Computed values

compound & space group & system & theory & remark & result & experimental value \\
\hline
InBAs$_2$ & P$\bar{4}$m2 & +3% (001) biaxial strain & DFT-LDA & - & lowest q = 0 optical phonon frequency ν$_{opt}$ (minus sign if imaginary) 80.18 cm-1 & - \\
rock-salt RbH & - & -0.75% (001) biaxial strain & DFT (PBEsol) & - & lowest q = 0 optical phonon frequency ν$_{opt}$ (minus sign if imaginary) 426.1 cm-1 & - \\
SnSe$_2$ & - & ultrathin sheet & PET-OMAD-S (machine-learned potential) & - & lowest q = 0 optical phonon frequency ν$_{opt}$ (minus sign if imaginary) 109.6 cm-1 & - \\
CoHfO$_3$ & R$\bar{3}$ & - & PET-OMat-S (machine-learned potential) & - & lowest q = 0 optical phonon frequency ν$_{opt}$ (minus sign if imaginary) 111.0 cm-1 & - \\
B2 Mn1 Mo1 & I41md & - & MACE-MPA-0 (machine-learned potential) & - & lowest q = 0 optical phonon frequency ν$_{opt}$ (minus sign if imaginary) 138.0 cm-1 & - \\
ordered AlSe$_{0.5}$S$_{0.5}$ & - & ultrathin sheet & DFT (PBE) & - & lowest q = 0 optical phonon frequency ν$_{opt}$ (minus sign if imaginary) 71.98 cm-1 & - \\
Cu$_4$GaAsO$_8$ & I$\bar{4}$m2 & - & PET-OMat-S (machine-learned potential) & - & lowest q = 0 optical phonon frequency ν$_{opt}$ (minus sign if imaginary) 99.86 cm-1 & - \\
Cd$_5$ZnS$_6$ & P3m1 & -0.5% (0001) biaxial strain & DFT (PBEsol) & - & lowest q = 0 optical phonon frequency ν$_{opt}$ (minus sign if imaginary) 26.37 cm-1 & - \\
B6P & R-3m & - & DFT (PBEsol) & - & lowest q = 0 optical phonon frequency ν$_{opt}$ (minus sign if imaginary) 324.2 cm-1; average high-frequency dielectric constant 7.626; mean long-wavelength refractive index 2.761; Δn (n$_e$ − n$_o$) 0.001 & refractive index = 2.8 (at 589 nm, in the basal plane, 300 K) \\
TaCoNiAl & P4mm & - & DFT (PBE) & - & lowest q = 0 optical phonon frequency ν$_{opt}$ (minus sign if imaginary) 135.3 cm-1 & - \\
rutile TiO2 & P42/mnm & - & DFT-LDA & - & lowest q = 0 optical phonon frequency ν$_{opt}$ (minus sign if imaginary) 110.5 cm-1; average high-frequency dielectric constant 8.029; mean long-wavelength refractive index 2.833; Δn (n$_e$ − n$_o$) 0.239 & electronic permittivity = 7.37 (rutile, weighted mean over directions), refractive index = 2.6 (rutile, single crystal, at 1000 nm), size of the birefringence = 0.287 (rutile, mean value) \\
IrCoAl$_4$ & P4/mmm & - & MACE-MPA-0 (machine-learned potential) & - & lowest q = 0 optical phonon frequency ν$_{opt}$ (minus sign if imaginary) 114.0 cm-1 & - \\
WMoTe4 & Pmmn & - & rVV10 & - & lowest q = 0 optical phonon frequency ν$_{opt}$ (minus sign if imaginary) 21.78 cm-1 & - \\
TlNaH$_2$O$_2$ & Pm & - & MACE-MPA-0 (machine-learned potential) & doubtful: it relaxed to a cell whose proportions differ from the given one's by over 8% & lowest q = 0 optical phonon frequency ν$_{opt}$ (minus sign if imaginary) 61.35 cm-1 & - \\
cubic SrTiO$_3$ & - & uniaxial ε_[111] = +1.5%, ε$_⊥$ = 0 & SevenNet-l3i5 (machine-learned potential) & - & lowest q = 0 optical phonon frequency ν$_{opt}$ (minus sign if imaginary) -163.3 cm-1 & - \\
Sc$_3$BBi & Pm$\bar{3}$m & - & MACE-MPA-0 (machine-learned potential) & - & lowest q = 0 optical phonon frequency ν$_{opt}$ (minus sign if imaginary) 91.28 cm-1 & - \\